{"compound": "fluorite-type NiSi2", "method": "DFT (r2SCAN)", "density of states within about 0.4 eV of the Fermi energy [states/eV per atom]": 0.269, "Voigt–Reuss–Hill shear modulus [GPa]": 59.60, "isotropic Young's modulus in the Voigt–Reuss–Hill (VRH) scheme [GPa]": 159.4, "single-crystal elastic constant C11 [GPa]": 207.0, "single-crystal elastic constant C12 [GPa]": 141.2, "single-crystal elastic constant C44 [GPa]": 88.63}
{"compound": "FeWP2", "space_group": "P63/mmc", "method": "WC", "density of states within about 0.4 eV of the Fermi energy [states/eV per atom]": 0.702}
{"compound": "cubic AgAu", "space_group": "Pm-3m", "system": "periodic 1/1 multilayer", "method": "PBEsol+D3", "density of states within about 0.4 eV of the Fermi energy [states/eV per atom]": 0.279}
{"compound": "orthorhombic Mo2FeCoIr4", "space_group": "Pmmm", "system": "periodic 2/2 multilayer", "method": "hybrid DFT (HSE06)", "density of states within about 0.4 eV of the Fermi energy [states/eV per atom]": 0.584}